Calculated properties

* wurtzite GaN [P63mc], Mn on Ga's site, charge +1, spin 3/2, about Cs symmetry, nucleus: Ga with 4 N at 1.93 to 1.95 Å, 3.23 Å from the atom with the most spin, mean of 2 alike: DD-PBE0 on HSE06 geometries (remark: the isotropic part lacks core polarization) A_iso(⁶⁹Ga) 21.1 MHz, anisotropic part (A∥ − a_iso)/2 of the ⁶⁹Ga hyperfine interaction 1.75 MHz
* monoclinic Ga2O3, aluminum substitutional on gallium paired with a magnesium substitutional on gallium (Al_Ga–Mg_Ga), charge +1, spin 1, on the Ga site with 6 O at a mean 2.00 Å and the Ga site with 6 O at a mean 2.00 Å, about C1 symmetry, nucleus: Ga with 4 O at 1.81 to 1.92 Å, 1.92 Å from the atom with the most spin: PBEsol on HSE06 geometries (remark: the isotropic part lacks core polarization) A_iso(⁶⁹Ga) -31.6 MHz, anisotropic part (A∥ − a_iso)/2 of the ⁶⁹Ga hyperfine interaction 0.96 MHz